We ran PBEsol on rescaled r2SCAN geometries on I bound to the Os vacancy in OsAl (Pm-3m) (remark: not checked against measurements; the lowest interstitial has a host atom off its site, which may take a high barrier to reach; the small cell strains the interstitial, raising its energy) and found that its log₁₀(N_vac/N_host) for a trapped I fraction of 0.5 at T = 100 °C is -98.3, its log₁₀(N_vac/N_host) for a trapped I fraction of 0.5 at T = 400 °C is -54.4 and its log₁₀(N_vac/N_host) for a trapped I fraction of 0.5 at T = 800 °C is -34.1.

We ran DFT-r2SCAN on I bound to the Ni vacancy in Ni3Al (Pm-3m) (remark: not checked against measurements; run without spin, though r2SCAN would give the crystal moments; the lowest interstitial has a host atom off its site, which may take a high barrier to reach; in the undisturbed crystal it would dissolve less, bind to vacancies much more strongly and perhaps move faster; the small cell strains the interstitial, raising its energy) and found that its log₁₀(N_vac/N_host) for a trapped I fraction of 0.5 at T = 100 °C is -68.8, its log₁₀(N_vac/N_host) for a trapped I fraction of 0.5 at T = 400 °C is -37.8 and its log₁₀(N_vac/N_host) for a trapped I fraction of 0.5 at T = 800 °C is -23.4.

We ran r2SCAN+rVV10 on rescaled r2SCAN geometries on I trapped at a vacancy of Ti in TiAlN2 (I41/amd) (remark: not checked against measurements; the small cell strains the interstitial, raising its energy; the lone vacancy reconstructs, with one Al atom moved from its own site to a site of Ti) and found that its log₁₀(N_vac/N_host) for a trapped I fraction of 0.5 at T = 100 °C is -58.3, its log₁₀(N_vac/N_host) for a trapped I fraction of 0.5 at T = 400 °C is -32.3 and its log₁₀(N_vac/N_host) for a trapped I fraction of 0.5 at T = 800 °C is -20.2.

We ran PBEsol on rescaled r2SCAN geometries on I trapped at a vacancy of Ru in RuSi (Pm-3m) (remark: not checked against measurements; the small cell strains the interstitial, raising its energy) and found that its log₁₀(N_vac/N_host) for a trapped I fraction of 0.5 at T = 100 °C is -71.2, its log₁₀(N_vac/N_host) for a trapped I fraction of 0.5 at T = 400 °C is -39.1 and its log₁₀(N_vac/N_host) for a trapped I fraction of 0.5 at T = 800 °C is -24.3.